Simulation summary

## Sr2HfZrP4 (P2/m)
HSE06 results
computed band gap with SOC: 0.00 eV

## CrPtGa (Cm, #8)
r2SCAN results
computed band gap with SOC: 0.00 eV

## LaPt3As (I4mm)
HSE06 results
computed band gap with SOC: 0.00 eV

## Ba2InO (Cmcm)
HSE06 results
computed band gap with SOC: 0.00 eV

## Y7C3OI6 (Pmma, #51)
HSE06 results
computed band gap with SOC: 0.00 eV

## Eu5Pt4 (Pnma, #62)
r2SCAN results
computed band gap with SOC: 0.00 eV

## HfTaZn4 (F-43m, #216)
r2SCAN results
computed band gap with SOC: 0.00 eV

## BiAlSe2 (R-3m, #166)
HSE06 results
computed band gap with SOC: 0.00 eV

## NiAgAu4 (P4/mmm, #123)
r2SCAN results
computed band gap with SOC: 0.00 eV

## Ca2Ir2InSn3 (Cm, #8)
r2SCAN results
computed band gap with SOC: 0.00 eV

## AsTeO5 (C2/c, #15)
HSE06 results
computed band gap with SOC: 0.00 eV

## Mg2Ru5SnSi2 (P4/mbm, #127)
r2SCAN results
computed band gap with SOC: 0.00 eV